Simulation summary

[DFT (PBEsol)] K2O8PbSSe (space group R3m, no. 160): volume = 15 Å³/atom
[r2SCAN meta-GGA] AgAuK2Te2 (space group P-6m2, no. 187): volume = 32 Å³/atom
[HSE06 hybrid DFT] AlAs2Ga5P4 (space group P3m1, no. 156): volume = 22 Å³/atom
[PBEsol+D3(BJ)] ordered GaTe0.25S0.75 (space group P3m1, no. 156), biaxial ε∥ = -2.25%, (0001) plane: volume = 22 Å³/atom